formula	space group	method	remark	Voigt–Reuss–Hill shear modulus [GPa]	E_VRH [GPa]	ν_VRH	polycrystalline longitudinal sound velocity [km/s]	shear sound speed (polycrystalline) [km/s]	Debye temperature ΘD from the average sound velocity [K]
Hg2SeS	P-4m2	AM05	doubtful	11.80	32.94	0.396	3.010	1.250	138.4